Relaxed structures from a DFT study of Ti on Ga's site at the threading edge (a-type) dislocation in GaN (P63mc)

They can include metastable forms and reference structures, such as a clean host or a free molecule. Learned potentials proposed many of the starting structures, and made any amorphous part.

The defect in the dipole's cell (Ga339N340Ti, charge +1), relaxed in r2SCAN:
680
Lattice="27.1075 0 -0.0001 1.6682 27.6389 -0.0003 0 0 10.3674" pbc="T T T"
Ga 19.48 0.201 0.004
Ga 22.842 0.237 0.004
Ga 16.115 0.292 0.005
Ga 26.236 0.376 0.003
Ga 2.538 0.549 0.002
Ga 12.716 0.48 0.003
Ga 5.941 0.69 0.002
Ga 9.313 0.665 0.002
Ga 17.838 2.94 -0.001
Ga 7.632 3.454 0
Ga 1.462 17.219 0.001
Ga 13.756 17.231 0.001
Ga 4.519 17.37 0
Ga 10.706 17.375 0
Ga 18.455 19.716 0.031
Ga 23.869 19.688 0.033
Ga 26.866 19.929 0.006
Ga 15.449 19.956 0.006
Ga 2.87 20.08 0.003
Ga 12.347 20.099 0.003
Ga 6.029 20.164 0.001
Ga 9.197 20.171 0.001
Ga 24.716 22.516 0.011
Ga 17.565 22.556 0.012
Ga 28.108 22.715 0.005
Ga 4.325 22.847 0.002
Ga 14.194 22.762 0.005
Ga 7.614 22.904 0.001
Ga 10.893 22.875 0.002
Ga 22.85 25.127 0.015
Ga 19.427 25.155 0.015
Ga 16.008 25.342 0.007
Ga 26.276 25.275 0.007
Ga 2.573 25.453 0.004
Ga 12.622 25.53 0.004
Ga 5.944 25.584 0.002
Ga 9.281 25.614 0.002
Ga 21.117 22.423 0.078
N 21.166 19.335 1.588
N 18.026 8.425 1.944
N 21.159 8.378 1.943
N 24.298 8.427 1.943
N 14.931 8.563 1.944
N 27.404 8.571 1.942
N 3.318 8.795 1.933
N 11.914 8.778 1.936
N 6.135 9.192 1.884
N 9.097 9.175 1.887
N 19.627 11.172 1.934
N 22.695 11.17 1.933
N 16.588 11.308 1.937
N 25.739 11.303 1.936
N 1.626 11.534 1.935
N 13.599 11.53 1.937
N 4.561 11.827 1.92
N 10.668 11.818 1.921
N 7.618 11.941 1.915
N 21.16 13.913 1.918
N 18.148 14.034 1.927
N 24.177 14.02 1.926
N 15.179 14.289 1.937
N 27.148 14.28 1.936
N 3.02 14.522 1.933
N 12.204 14.523 1.934
N 6.071 14.659 1.931
N 9.159 14.659 1.931
N 19.68 16.712 1.91
N 22.642 16.694 1.91
N 16.759 17.041 1.936
N 25.563 17.02 1.936
N 1.452 17.241 1.941
N 13.766 17.255 1.942
N 4.512 17.383 1.94
N 7.614 17.432 1.94
N 10.713 17.389 1.941
N 26.876 19.943 1.945
N 15.439 19.972 1.946
N 2.874 20.083 1.947
N 12.342 20.105 1.948
N 6.029 20.163 1.948
N 9.195 20.171 1.948
N 19.481 0.169 1.971
N 22.834 0.2 1.97
N 16.124 0.255 1.972
N 26.232 0.339 1.966
N 12.723 0.446 1.97
N 2.534 0.512 1.967
N 9.316 0.64 1.973
N 5.94 0.665 1.972
N 17.839 2.916 1.963
N 21.153 2.887 1.962
N 24.483 2.944 1.961
N 14.498 3.032 1.965
N 0.749 3.079 1.962
N 11.096 3.232 1.969
N 4.167 3.267 1.968
N 7.634 3.441 1.982
N 19.528 5.623 1.954
N 22.787 5.629 1.954
N 16.264 5.696 1.957
N 26.068 5.713 1.956
N 12.962 5.848 1.962
N 2.286 5.873 1.96
N 5.702 6.145 1.971
N 9.559 6.12 1.973
N 18.445 19.781 1.956
N 23.876 19.757 1.956
N 21.13 22.294 2.028
N 17.563 22.541 1.97
N 24.723 22.503 1.968
N 14.192 22.743 1.964
N 28.112 22.692 1.963
N 4.325 22.828 1.959
N 7.613 22.888 1.959
N 10.892 22.86 1.96
N 19.441 25.106 1.984
N 22.84 25.079 1.984
N 26.272 25.242 1.97
N 16.016 25.311 1.972
N 2.569 25.419 1.965
N 12.627 25.503 1.968
N 5.941 25.558 1.965
N 9.281 25.592 1.967
Ga 19.738 18.514 2.523
Ga 22.583 18.491 2.523
Ga 19.489 2.025 2.593
Ga 16.146 2.11 2.594
Ga 22.827 2.052 2.593
Ga 26.198 2.18 2.593
Ga 12.759 2.296 2.595
Ga 2.495 2.354 2.595
Ga 5.926 2.527 2.598
Ga 9.334 2.504 2.599
Ga 21.158 4.731 2.59
Ga 17.878 4.762 2.59
Ga 24.447 4.786 2.589
Ga 0.662 4.915 2.59
Ga 14.577 4.876 2.59
Ga 4.055 5.106 2.594
Ga 11.202 5.075 2.595
Ga 7.642 5.309 2.634
Ga 16.43 7.535 2.59
Ga 19.577 7.463 2.589
Ga 22.744 7.468 2.589
Ga 25.9 7.549 2.589
Ga 1.902 7.695 2.59
Ga 13.331 7.676 2.591
Ga 4.913 7.907 2.59
Ga 10.32 7.888 2.591
Ga 21.16 10.208 2.587
Ga 18.068 10.258 2.588
Ga 24.256 10.259 2.588
Ga 15.021 10.403 2.589
Ga 27.311 10.408 2.588
Ga 3.198 10.634 2.584
Ga 12.031 10.621 2.585
Ga 6.115 10.981 2.583
Ga 9.115 10.969 2.584
Ga 19.623 12.989 2.583
Ga 22.696 12.986 2.583
Ga 16.591 13.138 2.586
Ga 25.736 13.131 2.586
Ga 1.609 13.375 2.585
Ga 13.615 13.374 2.585
Ga 4.581 13.637 2.587
Ga 10.646 13.63 2.587
Ga 7.616 13.74 2.586
Ga 21.156 15.706 2.576
Ga 18.128 15.847 2.579
Ga 24.194 15.83 2.58
Ga 15.189 16.13 2.588
Ga 27.137 16.118 2.588
Ga 3.023 16.347 2.589
Ga 12.199 16.35 2.59
Ga 6.076 16.476 2.589
Ga 9.152 16.477 2.589
Ga 16.858 18.877 2.601
Ga 25.46 18.85 2.603
Ga 1.37 19.072 2.592
Ga 13.844 19.088 2.592
Ga 4.475 19.21 2.59
Ga 10.749 19.217 2.591
Ga 7.614 19.259 2.59
Ga 19.176 21.526 2.602
Ga 23.113 21.494 2.603
Ga 26.503 21.744 2.591
Ga 15.793 21.779 2.591
Ga 2.71 21.906 2.59
Ga 12.501 21.931 2.59
Ga 5.986 21.992 2.59
Ga 9.242 22.002 2.59
Ga 21.136 24.19 2.612
Ga 24.606 24.342 2.597
Ga 17.672 24.384 2.597
Ga 28.023 24.522 2.595
Ga 14.271 24.58 2.595
Ga 4.287 24.662 2.593
Ga 7.617 24.726 2.593
Ga 10.931 24.699 2.593
Ga 19.456 26.979 2.597
Ga 22.829 26.951 2.597
Ga 26.233 27.087 2.595
Ga 16.051 27.161 2.596
Ga 2.535 27.256 2.595
Ga 5.932 27.403 2.594
Ga 9.29 27.442 2.595
Ga 12.65 27.353 2.595
Ga 7.611 8.456 2.714
N 19.71 18.491 4.448
N 22.61 18.466 4.446
N 21.158 4.745 4.547
N 17.881 4.774 4.548
N 24.444 4.804 4.547
N 0.655 4.937 4.548
N 16.438 7.531 4.535
N 19.579 7.464 4.536
N 22.741 7.471 4.536
N 25.892 7.548 4.534
N 1.882 7.685 4.529
N 13.351 7.663 4.531
N 4.876 7.881 4.519
N 10.354 7.86 4.521
N 7.609 8.158 4.507
N 18.064 10.248 4.529
N 21.16 10.204 4.528
N 24.259 10.252 4.529
N 15.015 10.385 4.53
N 27.317 10.392 4.528
N 3.206 10.615 4.524
N 12.022 10.6 4.526
N 6.129 10.938 4.501
N 9.1 10.924 4.503
N 19.616 12.98 4.519
N 22.701 12.978 4.519
N 16.576 13.119 4.524
N 25.75 13.114 4.524
N 1.624 13.354 4.527
N 13.6 13.352 4.529
N 4.595 13.615 4.52
N 10.631 13.607 4.521
N 7.615 13.719 4.516
N 21.156 15.696 4.5
N 18.112 15.828 4.51
N 24.209 15.812 4.51
N 15.18 16.11 4.531
N 27.146 16.099 4.53
N 3.032 16.332 4.53
N 12.19 16.333 4.531
N 6.079 16.464 4.529
N 9.149 16.464 4.529
N 25.451 18.834 4.536
N 16.867 18.859 4.537
N 1.364 19.063 4.54
N 13.85 19.076 4.54
N 4.473 19.206 4.539
N 10.751 19.212 4.539
N 7.614 19.256 4.539
N 5.983 22.004 4.55
N 9.245 22.011 4.55
N 19.49 2.042 4.557
N 16.146 2.132 4.558
N 22.828 2.074 4.556
N 26.198 2.21 4.554
N 12.757 2.324 4.561
N 2.495 2.386 4.559
N 9.331 2.526 4.569
N 5.927 2.55 4.569
N 14.583 4.892 4.551
N 4.049 5.132 4.558
N 11.206 5.098 4.56
N 7.638 5.32 4.593
N 19.21 21.527 4.577
N 23.07 21.493 4.576
N 15.815 21.789 4.563
N 26.479 21.757 4.562
N 2.7 21.919 4.553
N 12.511 21.94 4.554
N 21.136 24.2 4.584
N 17.674 24.403 4.567
N 24.602 24.362 4.566
N 28.018 24.549 4.559
N 14.274 24.603 4.561
N 4.286 24.686 4.556
N 7.618 24.746 4.555
N 10.933 24.718 4.557
N 19.454 26.996 4.567
N 22.83 26.969 4.566
N 26.233 27.116 4.56
N 16.049 27.188 4.562
N 2.535 27.289 4.558
N 5.934 27.431 4.56
N 12.648 27.379 4.562
N 9.29 27.465 4.561
Ga 19.48 0.199 5.188
Ga 22.841 0.235 5.187
Ga 16.116 0.29 5.187
Ga 26.238 0.378 5.187
Ga 2.539 0.55 5.186
Ga 12.715 0.482 5.187
Ga 5.941 0.69 5.186
Ga 9.312 0.665 5.186
Ga 17.838 2.94 5.183
Ga 21.155 2.911 5.183
Ga 24.486 2.973 5.181
Ga 0.75 3.112 5.181
Ga 14.495 3.06 5.182
Ga 4.168 3.303 5.181
Ga 11.092 3.265 5.182
Ga 7.632 3.454 5.183
Ga 19.529 5.633 5.178
Ga 22.787 5.641 5.178
Ga 16.268 5.705 5.177
Ga 26.065 5.726 5.175
Ga 2.28 5.886 5.171
Ga 12.967 5.858 5.172
Ga 9.554 6.145 5.169
Ga 5.704 6.175 5.168
Ga 18.026 8.417 5.179
Ga 21.159 8.374 5.178
Ga 24.298 8.421 5.178
Ga 14.933 8.547 5.18
Ga 27.401 8.556 5.178
Ga 3.311 8.772 5.177
Ga 11.921 8.754 5.178
Ga 6.166 9.135 5.155
Ga 9.063 9.116 5.157
Ga 19.622 11.157 5.178
Ga 22.699 11.155 5.178
Ga 16.576 11.286 5.179
Ga 25.751 11.283 5.178
Ga 1.638 11.509 5.176
Ga 13.586 11.504 5.177
Ga 4.582 11.798 5.172
Ga 10.647 11.787 5.173
Ga 7.618 11.915 5.17
Ga 21.159 13.892 5.175
Ga 18.131 14.007 5.177
Ga 24.192 13.995 5.178
Ga 15.16 14.26 5.178
Ga 27.167 14.252 5.177
Ga 3.039 14.498 5.179
Ga 12.185 14.498 5.179
Ga 6.079 14.642 5.178
Ga 9.151 14.641 5.178
Ga 19.665 16.679 5.154
Ga 22.656 16.662 5.154
Ga 16.743 17.01 5.183
Ga 25.579 16.99 5.184
Ga 1.465 17.221 5.184
Ga 13.753 17.233 5.184
Ga 4.519 17.371 5.183
Ga 7.614 17.423 5.182
Ga 10.705 17.376 5.183
Ga 23.862 19.725 5.17
Ga 18.456 19.751 5.17
Ga 26.872 19.934 5.191
Ga 15.442 19.96 5.191
Ga 2.873 20.082 5.186
Ga 12.343 20.1 5.186
Ga 6.03 20.165 5.184
Ga 9.196 20.172 5.185
Ga 21.123 22.343 5.226
Ga 24.722 22.532 5.205
Ga 17.56 22.569 5.204
Ga 28.113 22.718 5.189
Ga 4.327 22.848 5.186
Ga 14.19 22.764 5.189
Ga 7.614 22.904 5.185
Ga 10.892 22.876 5.186
Ga 19.43 25.143 5.196
Ga 22.849 25.116 5.196
Ga 16.006 25.347 5.192
Ga 26.279 25.281 5.192
Ga 2.575 25.455 5.188
Ga 12.621 25.531 5.188
Ga 5.944 25.585 5.186
Ga 9.28 25.615 5.186
Ga 21.166 19.207 5.334
N 17.839 2.917 7.146
N 21.153 2.888 7.145
N 24.483 2.945 7.145
N 14.497 3.032 7.148
N 0.749 3.079 7.146
N 19.528 5.623 7.138
N 22.788 5.629 7.138
N 16.263 5.696 7.14
N 26.068 5.713 7.139
N 12.961 5.848 7.145
N 2.286 5.872 7.144
N 18.026 8.425 7.127
N 21.159 8.378 7.127
N 24.298 8.427 7.127
N 14.93 8.563 7.127
N 27.404 8.57 7.126
N 3.319 8.794 7.117
N 11.914 8.777 7.12
N 6.135 9.192 7.068
N 9.097 9.174 7.071
N 19.627 11.172 7.117
N 22.694 11.17 7.117
N 16.588 11.307 7.12
N 25.74 11.302 7.119
N 1.626 11.533 7.119
N 13.599 11.53 7.12
N 4.561 11.827 7.103
N 10.668 11.817 7.105
N 7.618 11.941 7.099
N 21.16 13.914 7.103
N 18.147 14.033 7.111
N 24.178 14.018 7.111
N 15.179 14.288 7.121
N 27.149 14.278 7.12
N 3.02 14.522 7.117
N 12.204 14.523 7.118
N 6.072 14.658 7.114
N 9.159 14.658 7.115
N 19.678 16.71 7.077
N 22.645 16.69 7.076
N 16.758 17.039 7.124
N 25.565 17.016 7.123
N 1.453 17.241 7.125
N 13.765 17.254 7.125
N 4.512 17.383 7.124
N 7.614 17.432 7.124
N 10.712 17.389 7.125
N 21.17 19.477 7.141
N 23.894 19.748 7.103
N 18.427 19.775 7.104
N 26.887 19.945 7.131
N 15.429 19.974 7.132
N 2.877 20.083 7.131
N 12.339 20.105 7.132
N 6.03 20.163 7.132
N 9.195 20.171 7.132
N 14.194 22.743 7.15
N 28.108 22.691 7.148
N 4.324 22.827 7.143
N 7.613 22.888 7.143
N 10.893 22.86 7.144
N 2.568 25.418 7.149
N 5.941 25.557 7.149
N 19.481 0.17 7.155
N 22.835 0.202 7.153
N 16.123 0.257 7.154
N 26.231 0.338 7.15
N 12.723 0.446 7.154
N 2.534 0.512 7.151
N 9.316 0.64 7.157
N 5.94 0.665 7.156
N 11.096 3.231 7.153
N 4.167 3.267 7.152
N 7.634 3.441 7.166
N 5.702 6.145 7.155
N 9.559 6.12 7.157
N 21.13 22.32 7.182
N 17.577 22.534 7.17
N 24.705 22.493 7.171
N 19.44 25.112 7.166
N 22.841 25.085 7.166
N 26.268 25.24 7.156
N 16.018 25.309 7.158
N 12.627 25.503 7.152
N 9.281 25.592 7.15
Ga 19.692 18.498 7.731
Ga 22.632 18.472 7.731
Ga 19.23 21.492 7.749
Ga 23.043 21.452 7.746
Ga 19.489 2.026 7.777
Ga 16.146 2.111 7.777
Ga 22.828 2.053 7.776
Ga 26.198 2.179 7.777
Ga 12.759 2.296 7.779
Ga 2.494 2.354 7.779
Ga 5.926 2.527 7.782
Ga 9.334 2.503 7.782
Ga 21.158 4.732 7.773
Ga 17.878 4.762 7.774
Ga 24.447 4.786 7.773
Ga 0.662 4.915 7.773
Ga 14.576 4.876 7.774
Ga 4.055 5.106 7.778
Ga 11.202 5.075 7.779
Ga 7.642 5.309 7.818
Ga 16.43 7.535 7.774
Ga 19.577 7.463 7.773
Ga 22.744 7.468 7.772
Ga 25.9 7.549 7.773
Ga 1.902 7.695 7.774
Ga 13.331 7.676 7.775
Ga 4.913 7.907 7.773
Ga 10.32 7.888 7.775
Ga 21.16 10.208 7.77
Ga 18.068 10.258 7.772
Ga 24.256 10.259 7.771
Ga 15.021 10.403 7.772
Ga 27.311 10.407 7.772
Ga 3.198 10.634 7.768
Ga 12.031 10.621 7.769
Ga 6.115 10.98 7.767
Ga 9.115 10.968 7.768
Ga 19.623 12.989 7.767
Ga 22.696 12.986 7.767
Ga 16.59 13.137 7.77
Ga 25.737 13.129 7.769
Ga 1.609 13.374 7.768
Ga 13.615 13.373 7.769
Ga 4.581 13.637 7.77
Ga 10.646 13.63 7.771
Ga 7.616 13.74 7.77
Ga 21.157 15.712 7.752
Ga 18.131 15.845 7.765
Ga 24.192 15.827 7.766
Ga 15.188 16.129 7.771
Ga 27.139 16.116 7.771
Ga 3.024 16.347 7.773
Ga 12.199 16.35 7.773
Ga 6.076 16.476 7.773
Ga 9.152 16.476 7.773
Ga 16.856 18.882 7.768
Ga 25.463 18.855 7.767
Ga 1.374 19.072 7.776
Ga 13.84 19.088 7.776
Ga 4.476 19.21 7.774
Ga 10.747 19.218 7.774
Ga 7.614 19.259 7.774
Ga 26.489 21.744 7.77
Ga 15.803 21.779 7.77
Ga 2.707 21.906 7.773
Ga 12.503 21.931 7.773
Ga 5.985 21.993 7.773
Ga 9.242 22.002 7.774
Ga 21.136 24.196 7.771
Ga 24.597 24.332 7.778
Ga 17.679 24.377 7.778
Ga 28.02 24.521 7.777
Ga 14.273 24.58 7.777
Ga 4.286 24.662 7.776
Ga 7.616 24.726 7.776
Ga 10.931 24.699 7.777
Ga 19.455 26.981 7.778
Ga 22.83 26.953 7.778
Ga 26.231 27.085 7.778
Ga 16.052 27.16 7.779
Ga 2.534 27.256 7.778
Ga 5.932 27.403 7.778
Ga 9.29 27.442 7.778
Ga 12.651 27.353 7.779
Ga 7.611 8.455 7.898
N 19.49 2.043 9.741
N 16.145 2.133 9.741
N 22.829 2.075 9.739
N 26.197 2.207 9.738
N 12.758 2.322 9.744
N 2.494 2.386 9.742
N 21.158 4.746 9.731
N 17.881 4.775 9.732
N 24.444 4.804 9.73
N 0.655 4.937 9.732
N 14.582 4.893 9.734
N 4.049 5.131 9.742
N 11.207 5.098 9.743
N 16.438 7.531 9.719
N 19.579 7.464 9.72
N 22.742 7.47 9.719
N 25.892 7.548 9.717
N 1.881 7.685 9.713
N 13.351 7.663 9.715
N 4.876 7.881 9.702
N 10.355 7.86 9.705
N 7.609 8.157 9.691
N 18.064 10.248 9.713
N 21.16 10.203 9.712
N 24.26 10.251 9.712
N 15.015 10.385 9.713
N 27.316 10.392 9.712
N 3.206 10.615 9.708
N 12.022 10.6 9.71
N 6.129 10.938 9.685
N 9.1 10.924 9.687
N 19.616 12.978 9.703
N 22.701 12.976 9.703
N 16.578 13.12 9.708
N 25.749 13.114 9.708
N 1.623 13.354 9.711
N 13.6 13.352 9.712
N 4.595 13.616 9.703
N 10.632 13.607 9.704
N 7.615 13.72 9.7
N 21.156 15.693 9.679
N 18.129 15.832 9.698
N 24.194 15.814 9.698
N 15.184 16.109 9.714
N 27.143 16.098 9.714
N 3.03 16.332 9.714
N 12.192 16.333 9.715
N 6.079 16.464 9.712
N 9.149 16.464 9.713
N 22.584 18.441 9.661
N 19.739 18.469 9.659
N 25.434 18.831 9.715
N 16.885 18.858 9.717
N 1.357 19.061 9.724
N 13.857 19.075 9.725
N 4.47 19.206 9.723
N 10.753 19.212 9.724
N 7.614 19.257 9.723
N 26.465 21.749 9.743
N 15.826 21.782 9.744
N 2.695 21.917 9.737
N 12.515 21.938 9.737
N 5.982 22.003 9.734
N 9.246 22.011 9.734
N 28.015 24.545 9.742
N 14.277 24.599 9.744
N 4.285 24.685 9.74
N 7.618 24.745 9.739
N 10.934 24.717 9.741
N 19.452 27.002 9.75
N 22.832 26.973 9.749
N 26.23 27.11 9.744
N 16.052 27.183 9.746
N 2.534 27.287 9.742
N 5.934 27.43 9.744
N 12.649 27.377 9.746
N 9.29 27.464 9.745
N 5.927 2.55 9.752
N 9.332 2.525 9.753
N 7.638 5.32 9.776
N 22.952 21.414 9.755
N 19.312 21.459 9.756
N 21.134 24.228 9.76
N 24.586 24.344 9.75
N 17.687 24.388 9.751
Ti 21.177 19.589 10.19
Ga 6.165 9.135 10.339
Ga 9.063 9.116 10.341
Ga 21.155 2.912 10.366
Ga 24.486 2.973 10.365
Ga 0.75 3.111 10.365
Ga 14.494 3.061 10.366
Ga 4.168 3.303 10.365
Ga 11.092 3.265 10.365
Ga 19.529 5.633 10.362
Ga 22.788 5.641 10.361
Ga 16.267 5.705 10.36
Ga 26.065 5.726 10.359
Ga 2.28 5.885 10.354
Ga 12.967 5.858 10.356
Ga 9.555 6.144 10.353
Ga 5.704 6.175 10.352
Ga 18.026 8.417 10.363
Ga 21.159 8.373 10.362
Ga 24.298 8.421 10.362
Ga 14.934 8.547 10.363
Ga 27.401 8.556 10.362
Ga 3.311 8.772 10.361
Ga 11.921 8.754 10.362
Ga 19.622 11.156 10.362
Ga 22.699 11.154 10.361
Ga 16.577 11.287 10.362
Ga 25.75 11.283 10.362
Ga 1.638 11.509 10.36
Ga 13.587 11.504 10.361
Ga 4.582 11.798 10.356
Ga 10.647 11.787 10.357
Ga 7.618 11.915 10.354
Ga 21.159 13.89 10.356
Ga 18.134 14.01 10.36
Ga 24.19 13.996 10.36
Ga 15.161 14.259 10.362
Ga 27.167 14.251 10.361
Ga 3.039 14.498 10.363
Ga 12.185 14.498 10.363
Ga 6.079 14.642 10.362
Ga 9.151 14.641 10.362
Ga 19.688 16.685 10.362
Ga 22.635 16.662 10.364
Ga 16.751 17.002 10.364
Ga 25.572 16.981 10.364
Ga 7.614 17.423 10.366
